First-principles data

Formula; Space group; expt.; Functional; Debye characteristic temperature [K]
cubic Al2Ca3Si3O12; Ia-3d; Debye temperature = 824 K (grossular garnet, 300 K); HSEsol; 836
3C-SiC; F-43m; Debye temperature = 1200 K (3C, 300 K); B3LYP; 1197